Calculated properties

compound & symmetry & case & theory & magnetic moment [μB/atom] \\
\hline
NiPd & Pm-3m, no. 221 & at 1.5 GPa & DFT (PBEsol) & 0.5 \\